DFT results

Ag2SnSi3As6 (P1)
functional: r2SCAN
speed of sound (shear waves, polycrystal): 2.412 km/s
elastic Debye temperature θD: 280.0 K

KCoCl3, slab model of the (10-10) surface, about 12 Å thick (on the ordered crystal's own axes), with Rb for the outermost K
functional: HSE06
highest spin moment of any atom: 2.668 μB

Au6Ag5Ge (No. 12)
functional: MACE-MPA-0 (machine-learned potential)
remark: without LO-TO splitting
top zone-centre optical mode: 140 cm⁻¹

Ta2O5 (No. 65), Pd_Ta center, 8.33% Pd
functional: MS0
remark: doubtful
computed largest energy gap near the Fermi level: 0.932 eV
experiment: undoped Ta2O5 (phase not stated): band gap 4.2 eV (300 K)

NbW4S8Se2 (Cm), neutral W vacancy (next to 4 S and 2 Se), 30-atom cell
functional: r2SCAN
N(E) within ~0.4 eV of EF: 0.319 states/eV per atom

Cs3Y3Zn3BiSe8 (No. 8), middle pair
functional: r2SCAN+D3(BJ)-ATM
remark: doubtful
pairwise interaction energy ΔE_int (positive = repulsive): -0.331 eV

KNa2CrO4 (I-42m), (100) surface, 5.7 Å film
functional: HSE06
computed E_gap: 2.58 eV

ordered Ge0.9Si0.1 (No. 82), P_Si center, 1 in 4
functional: r2SCAN
lattice constant a: 8.955 Å
c: 5.666 Å
mean distance between the dopant and its 4 nearest neighbours: 2.422 Å
relative variation of the volume per atom: 1.043 %

In7FeSe8 (P3m1), close pair
functional: LDA
computed energy gap between occupied and unoccupied states: 0.000 eV

FeSi (No. 221), In_Fe center, 1 in 16
functional: r2SCAN
substitution energy: 6.67 eV

Pb2CdSe2Te(010) slab (No. 71), 9.1 Å film
functional: HSE06
remark: doubtful: this k-mesh is coarse for a metal
electron affinity (EA): 3.73 eV

W2TiSi2C5 (No. 160), Ge_Si center (site 2 of 2), 1 in 8
functional: rev-vdW-DF2
N(E) within ~0.4 eV of EF: 0.406 states/eV per atom

Au3Cu7 (No. 12)
functional: r2SCAN
separation of the closest pair of atoms: 2.602 Å

LaAuZn2 (Cmcm), (001) surface, 10.1 Å film
functional: PBEsol
E_surf: 1.17 J/m^2

ZrIrCoZn (F-43m), (110) surface, 4.3 Å film
functional: r2SCAN
N(E) within ~0.2 eV of EF: 0.761 states/eV per atom

Y4PdNi(001) slab (No. 15), 5.1 Å film
functional: HSE06
computed E_gap: 0.00 eV

TiReMoS3Se3 (No. 8)
functional: LDA
average volume per atom: 18.2 Å^3/atom

LaPtPdIn (No. 187), Ni_Pt center, 1 in 8
functional: WC
remark: doubtful: it includes the strain energy of another functional's geometry
substitution energy: 1.35 eV

Cd3ZnSe3Te (No. 8)
functional: Stillinger-Weber (force field)
incompressibility: 55 GPa

TaCo3(100) slab (No. 139), 7.2 Å film
functional: HSE12s
N(E) within ~0.2 eV of EF: 0.404 states/eV per atom
spin polarisation of the electronic states near the Fermi level: 31.34 %
highest spin moment of any atom: 2.084 μB

Al4NP3(11-20) slab (No. 160), 3.7 Å film
functional: BEEF-vdW
remark: doubtful: it includes the strain energy of another functional's geometry
E_surf: 0.52 J/m^2

ordered TaW0.5Mo0.5 (No. 225), W_Mo× center, 32-atom cell
functional: r2SCAN+SOC
N(E) within ~0.4 eV of EF: 0.739 states/eV per atom

MgZn2Se2S (No. 8)
functional: r2SCAN
strong-absorption edge at α = 10 × 10⁴ cm⁻¹: 3.793 eV
power reflection coefficient at 589 nm: 18.38 %
index of refraction n for 589 nm light: 2.501
589 nm extinction coefficient: 0.000
index of refraction n for 193 nm light: 2.253
193 nm extinction coefficient: 1.945

PtSSe (No. 12), 2D form, 4 layers
functional: HSE06+D3
nearest-neighbor distance averaged over all atoms: 2.409 Å
thickness between the outermost atoms: 18.66 Å
mean spacing of neighbouring layers: 5.327 Å